Computed values

When LiCu2Ag2Zn4 [Immm] is calculated with DFT (r2SCAN), the mean interatomic distance between copper and its 12 nearest neighbouring atoms is 2.715 Å.
When V4Cu3Ni [Fmm2] is calculated with DFT (r2SCAN), the mean interatomic distance between copper and its 12 nearest neighbouring atoms is 2.579 Å.
When Co5Ni4CuAg2 [Cm] is calculated with DFT (PBEsol), the mean interatomic distance between copper and its 12 nearest neighbouring atoms is 2.560 Å and the mean interatomic distance between silver and its 12 nearest neighbouring atoms is 2.597 Å.
We ran DFT (r2SCAN) on W2Ru2CuNi3 [Fmmm] and found that its mean interatomic distance between copper and its 12 nearest neighbouring atoms is 2.618 Å.
When Cu3Pt2Ag4 [Fmm2] is calculated with DFT (r2SCAN), the mean interatomic distance between copper and its 12 nearest neighbouring atoms is 2.760 Å.
We ran DFT (r2SCAN) on Pd7CuAu [Cm] and found that its mean interatomic distance between copper and its 12 nearest neighbouring atoms is 2.738 Å and its mean interatomic distance between gold and its 12 nearest neighbouring atoms is 2.771 Å.
We ran DFT (r2SCAN) on Cu5PdAu6In4 [Fmmm] and found that its mean interatomic distance between copper and its 12 nearest neighbouring atoms is 2.845 Å.
We ran DFT (r2SCAN) on Cu3Ag6Pd3Sn4 [Cm] and found that its mean interatomic distance between copper and its 12 nearest neighbouring atoms is 2.862 Å and its mean interatomic distance between palladium and its 12 nearest neighbouring atoms is 2.891 Å.